Calculated properties

Task: estimate the ωB97M-V/SMD//B3LYP-D4 result for the transition state in the aqueous cleavage of the Nb-N bond of NbO(OH)2-NHNbO(OH)2 (a cluster model of the oxidised surface of a nitride of Nb) by water (3 further explicit waters, in pure water, hydrolysis; at this point: Nb-N breaks).
Answer: Nb-N Wiberg bond order (bond to the leaving group) 0.07, intrinsic atomic orbital charge on the central Nb 1.89 e and intrinsic atomic orbital charge on the leaving N -0.91 e

Q: What does ωB97M-V/SMD//B3LYP-D4 give for the second transition state in the aqueous cleavage of the Nb-N bond of NbO(OH)2-NHNbO(OH)2 (a cluster model of the oxidised surface of a nitride of Nb) by HF2⁻ (3 further explicit waters, etchant at 1 mol/L, a path on which the metal first binds the new group; at this point: Nb-F forms)?
A: The Nb-N Wiberg bond order (bond to the leaving group) is 0.44, the intrinsic atomic orbital charge on the central Nb is 1.85 e, the intrinsic atomic orbital charge on the leaving N is -0.97 e and the Nb-F Wiberg bond order (forming bond) is 0.07.

Q: What does ωB97M-V/SMD//B3LYP-D4 give for the second intermediate in the aqueous cleavage of the Nb-N bond of NbO(OH)2-NHNbO(OH)2 (a cluster model of the oxidised surface of a nitride of Nb) by H2O2 (keeping its O-O bond) (3 further explicit waters, etchant at 1 mol/L, a path on which the metal first binds the new group; at this point: with the bond whole and a new group other than water on the metal)?
A: The Nb-N Wiberg bond order (bond to the leaving group) is 0.46, the intrinsic atomic orbital charge on the central Nb is 1.83 e and the intrinsic atomic orbital charge on the leaving N is -0.96 e.